Crystal & Symmetry & Functional & Result \\
\hline
Ta$_{6}$Ni$_{16}$Si$_{7}$ & Fm$\bar{3}$m, cubic & r²SCAN & electron occupation of the 5d subshell per tantalum atom 4.0; mean energy of the filled tantalum 5d states measured from the Fermi level -3.13 eV; electron occupation of the 3d subshell per nickel atom 8.9; mean energy of the filled nickel 3d states measured from the Fermi level -2.66 eV; electron occupation of the 3p subshell per silicon atom 3.2; mean energy of the filled silicon 3p states measured from the Fermi level -4.93 eV \\
Zr3Ir2CuAl3 & P-62m & r²SCAN & electron occupation of the 3p subshell per aluminum atom 2.4; mean energy of the filled aluminum 3p states measured from the Fermi level -3.23 eV \\
Hf2ZnGa3 & Cmmm & r²SCAN & electron occupation of the 4p subshell per gallium atom 2.3; mean energy of the filled gallium 4p states measured from the Fermi level -3.48 eV \\
rock-salt MnTe & - & r2SCAN+rVV10 & electron occupation of the 3d subshell per manganese atom 5.4; Mn 3d-band center vs. VBM (occupied states) -3.62 eV; electron occupation of the 5s subshell per tellurium atom 1.9; Te 5s-band center vs. VBM (occupied states) -11.57 eV; electron occupation of the 5p subshell per tellurium atom 5.0; Te 5p-band center vs. VBM (occupied states) -3.17 eV \\
TiPt$_{6}$In & P4/mmm, tetragonal & r²SCAN & electron occupation of the 3d subshell per titanium atom 2.7; mean energy of the filled titanium 3d states measured from the Fermi level -3.10 eV; electron occupation of the 5d subshell per platinum atom 9.0; mean energy of the filled platinum 5d states measured from the Fermi level -3.54 eV; electron occupation of the 5s subshell per indium atom 1.2; mean energy of the filled indium 5s states measured from the Fermi level -6.41 eV \\
Ca$_{4}$CoO$_{6}$ & R$\bar{3}$c, rhombohedral & r2SCAN+U & electron occupation of the 3d subshell per cobalt atom 7.0; Co 3d-band center vs. VBM (occupied states) -3.34 eV; electron occupation of the 2p subshell per oxygen atom 5.2; O 2p-band center vs. VBM (occupied states) -1.79 eV \\
Pd8In2Ga & Immm & r²SCAN & electron occupation of the 4s subshell per gallium atom 1.2; mean energy of the filled gallium 4s states measured from the Fermi level -6.91 eV; electron occupation of the 4p subshell per gallium atom 2.0; mean energy of the filled gallium 4p states measured from the Fermi level -3.61 eV \\
Pt$_{7}$CuGe$_{2}$ & I4/mmm, tetragonal & r²SCAN & electron occupation of the 5d subshell per platinum atom 9.0; mean energy of the filled platinum 5d states measured from the Fermi level -3.37 eV; electron occupation of the 3d subshell per copper atom 9.7; mean energy of the filled copper 3d states measured from the Fermi level -2.11 eV; electron occupation of the 4s subshell per germanium atom 1.4; mean energy of the filled germanium 4s states measured from the Fermi level -10.11 eV \\
ScNb$_{3}$Se$_{6}$ & P6$_{3}$/mcm, hexagonal & r²SCAN & electron occupation of the 3d subshell per scandium atom 1.7; electron occupation of the 4d subshell per niobium atom 4.2; Nb 4d-band center vs. VBM (occupied states) -3.13 eV; electron occupation of the 4p subshell per selenium atom 4.4; Se 4p-band center vs. VBM (occupied states) -4.18 eV \\
Ca$_{2}$MnTaO$_{6}$ & P$\bar{1}$, triclinic & r2SCAN+U & electron occupation of the 3d subshell per manganese atom 4.9; Mn 3d-band center vs. VBM (occupied states) -3.77 eV; electron occupation of the 5d subshell per tantalum atom 2.4; Ta 5d-band center vs. VBM (occupied states) -4.70 eV; electron occupation of the 2p subshell per oxygen atom 5.1; O 2p-band center vs. VBM (occupied states) -3.23 eV \\
GaPaV$_{2}$O$_{8}$ & Cmmm, orthorhombic & r²SCAN & electron occupation of the 5f subshell per protactinium atom 1.5; Pa 5f-band center vs. VBM (occupied states) -3.25 eV; electron occupation of the 3d subshell per vanadium atom 2.9; V 3d-band center vs. VBM (occupied states) -3.43 eV; electron occupation of the 2p subshell per oxygen atom 4.8; O 2p-band center vs. VBM (occupied states) -3.82 eV \\
GaNH$_{2}$ & P3m1, trigonal & r2SCAN+rVV10 & electron occupation of the 1s subshell per hydrogen atom 0.8; H 1s-band center vs. VBM (occupied states) -2.60 eV \\